We ran transition-state theory on r2SCAN+rVV10 on one triplet O2 molecule in amorphous SiO2 (remark: not checked against measurements; a learned potential made the glass; the search can miss sites where the gas takes an electron or reacts; uncertain by an order of magnitude or more) and found that its log10 of the permeability in mol/(m s Pa) (dilute gas, 25 °C, median over 5 cells) is -23.9.